ferroelectric o-phase (Pca21) Hf0.5Zr0.5O2 (001) layer between two grounded Ti-terminated TiN (111) contacts, 8 cation planes thick, ordered alloy, rock-salt TiN strained to fit the film, abrupt single-domain model, polarization counted from cubic fluorite, with La in place of all the outermost cations and 1/2 O removed for each outermost cation at its top interface, polarized away from the top interface, planes counted from the interface that the polarization points away from | r2SCAN+rVV10 (remark: not checked against measurements; the film became distorted at an interface) | cation–anion polar displacement along the film normal in cation plane 2 0.38 Å | cation–anion polar displacement along the film normal in cation plane 3 0.22 Å | cation–anion polar displacement along the film normal in cation plane 4 0.23 Å | cation–anion polar displacement along the film normal in cation plane 5 0.23 Å | cation–anion polar displacement along the film normal in cation plane 6 0.23 Å | cation–anion polar displacement along the film normal in cation plane 7 0.15 Å